First-principles data

HSE06 run on wurtzite Al0.75Sc0.25N with Ga on 50% of the cation sites, stress-free, one quasi-random Ga24Sc12Al12N48 cell (remark: the same calculation in r2SCAN+rVV10 missed its lab check) finished: ε∞ perpendicular to c = 5.06, ion-clamped dielectric constant parallel to c = 5.22
r2SCAN+rVV10 run on pseudomorphic Fe overlayer on fcc Co(100) (remark: this method missed its lab check on wetting) finished: ΔEf (ML 1) per atom vs. unstrained bulk metal, negative for wetting = 0.05 eV, ΔE per atom for adding monolayer 2 from unstrained bulk metal = 0.04 eV, ΔE per atom for adding monolayer 3 from unstrained bulk metal = 0.09 eV, excess surface energy of the monolayer-covered substrate over the bare substrate, bulk-metal reference = 0.14 J m⁻², energy released per atom on forming the first monolayer from free gas-phase atoms (positive if exothermic) = 4.83 eV, energy change per atom on swapping the first monolayer with the substrate's outermost layer = 0.01 eV
transition-state theory on rev-vdW-DF2//r2SCAN+rVV10 run on Cu (100), bare, reaction SiMe3(NMe2) → C5H14NSi* + H* (by C-H scission; SiMe3(NMe2) = (dimethylamino)trimethylsilane), 1.01 nm² periodic slab, gas held at 10 Pa (remark: this method missed its lab check on sticking probabilities) finished: Arrhenius activation energy at 250 °C, relative to the adsorbed state = 1.08 eV, log10 k_fwd (k_fwd in s⁻¹, adsorbed reactant) at 250 °C = 1.8, log10 of the rate constant of the reverse reaction in s⁻¹ at 250 °C = 5.9, log10 γ (γ = reaction probability per collision) at 250 °C = -9.4
r2SCAN+rVV10 run on bare Ir(111), Cl atom (in Cl2Ti; bonded to Ti, and to Ir of the surface) of the adsorbed product of the step TiCl3* → TiCl2* + Cl* (earlier: TiCl4 dissociates at its bond to Cl), coverage 0.98 per nm² (remark: the product may have lower forms) finished: bonded Cl–Ti distance = 2.31 Å, chlorine–iridium bond distance to the surface = 2.53 Å, vertical offset Δz from the highest non-H atom of the pre-adsorption surface = 2.6 Å
PBE0-D3(BJ)//ωB97X-D3(BJ) run on gaseous TeF5, name: tellurium pentafluoride (remark: not checked against measurements) finished: ionisation energy (vertical) = 11.97 eV, adiabatic ionization potential = 10.78 eV, vertical electron affinity (VEA) = 4.12 eV, vertical electron detachment energy of the anion = 5.78 eV
optB88-vdW//rev-vdW-DF2 run on AlH(CH3)2F(ads) → AlH(CH3)2(ads) + F(ads) on RhAl(110) with mixed Al/Rh termination (remark: this method puts whole depositions too far uphill; a pose with a barely broken bond is lower; a bond is so stretched that an adsorbate may be little more than its pieces) finished: ΔEr (each adsorbed species calculated separately) = 0.49 eV
harmonic transition-state theory on RPBE//rev-vdW-DF2 run on the reaction CH3Cl* → CH3* + Cl* on Mo(110) finished: lg(k_fwd/s⁻¹) at 200 °C = 11.0, lg(k_fwd/s⁻¹) at 300 °C = 11.4, lg(k_fwd/s⁻¹) at 400 °C = 11.7, log10 kb (s⁻¹ per site, unit coverages) at 300 °C = -7.7, log10 of the probability of reaction per surface impingement from the gas at 300 °C = -4.3
r2SCAN run on H at an interstitial site in amorphous In-Ga-Zn oxide (In:Ga:Zn = 5:1:3 at. ratio), 168-atom supercell, sample 5 (remark: a learned potential made the glass; not checked against measurements; the RPA puts such levels lower in energy; the trap may ionise in a larger cell) finished: energy of the conduction band minimum relative to the (+1/-1) transition level, between each charge state's most favourable site = -1.18 eV
r2SCAN + Boltzmann transport with a constant relaxation time run on La2Rh2In (#127), r2SCAN-relaxed structure (remark: this method missed its lab check on Hall coefficients for a constant mean free path) finished: ordinary Hall coefficient R0 at 295 K in a weak field parallel to a (negative for electron-like carriers) = -6.74 ×10⁻¹⁰ m³/C, low-field ordinary RH (295 K, H ∥ c) = -18.7 ×10⁻¹⁰ m³/C, ordinary RH at 295 K (low-field limit, directional average, negative if electron-like) = -10.7 ×10⁻¹⁰ m³/C
r2SCAN with HSE06 band edges run on Si-I, substitutional Ta dopant finished: zero-phonon line for electron capture in charge state +1 = 0.79 eV, lattice relaxation energy for electron capture by the +1 charge state = 0.39 eV, average phonon energy for electron capture in charge state +1 = 18 meV, lower limit on the Huang–Rhys factor for electron capture by a center of charge +1 = 21.5, classical electron capture barrier ΔEb (initial charge +1) = 0.10 eV, emission linewidth at 300 K for electron capture by the +1 charge state = 0.34 eV
r2SCAN+rVV10//rev-vdW-DF2 run on the reaction SiF3CH3* → CH3* + SiF3* on Si-terminated NiSi2(111) (remark: the same calculation in rev-vdW-DF2 missed its lab check) finished: activation energy from the adsorbed reactant = 1.83 eV, transition-state energy referenced to the vapor-phase reactant = 1.52 eV
transition-state theory on rev-vdW-DF2 on r2SCAN+rVV10 geometries run on complex of one HCl molecule with a free-standing hexagonal BN monolayer whose pore (one missing six-atom ring) is lined by 6 H atoms, one per rim atom (remark: not checked against measurements; rough, by a factor of ten or more; no tunnelling) finished: log10(k/s⁻¹) for crossing the permeation barrier, per pore, from the gas at 1 bar and 25 °C = -25.0, log10(k/s⁻¹) for crossing the permeation barrier, per pore, from the gas at 1 bar and 400 °C = -8.3
rev-vdW-DF2//r2SCAN+rVV10 run on bare TiN(100) slab, bis(ethylbenzene)molybdenum adsorbed on a full inhibitor layer of trimethoxy(propyl)silane (bound by Si(nPr)(OMe)3 → SiC5H13O2* + CH3O*; 1.7 per nm²), lateral cell area: 1.78 nm² (remark: not checked against measurements) finished: molecular E_ads, negative for exothermic adsorption = -0.48 eV
transition-state theory on rev-vdW-DF2//r2SCAN+rVV10 run on amorphous Al2O3 with 7.2 OH/nm², bis(tert-butylimido)bis(dimethylamido)molybdenum adsorbed on a full inhibitor layer of butylphosphonic acid (bound by BuPO3H2 + OH* → PC4H10O3* + H2O; 5.4 per nm²), lateral cell area: 1.11 nm² (remark: not checked against measurements; crowded by its periodic images; one patch of a glass that a learned potential made; the reference layer relaxed to a lower form; the slab has a lower form; with estimated vibrations) finished: log10 of the molecular desorption rate constant in s⁻¹ at 150 °C = 12.5
HSE06 run on ZrO2, tetragonal, S.G. P42/nmc, cation sites 3.12% Zn and 3.12% Mo, 0 GPa, Zr30ZnMoO64 quasirandom supercell, single configuration (remark: not checked against measurements) finished: ⟨ε∞⟩ = 4.75
RPBE//rev-vdW-DF2 run on the reaction RhF6* + H* → RhF5* + HF* on Si-terminated MnP-type RhSi(011) (axes b < a < c) (remark: this method puts whole depositions too far uphill) finished: ΔEr (each adsorbed species calculated separately) = -0.89 eV